Calculated properties

According to learned potential, on a structure that it relaxed and DFT didn't, hexagonal CoMnGe(0001) [P6₃mc, hexagonal] (slab: large) has an adsorption energy of O by a learned potential, on a structure that it relaxed and DFT didn't of -1.276 eV.

According to learned potential, on a structure that it relaxed and DFT didn't, orthorhombic Co₂Si(210) (slab: large) has an adsorption energy of O by a learned potential, on a structure that it relaxed and DFT didn't of -0.557 eV.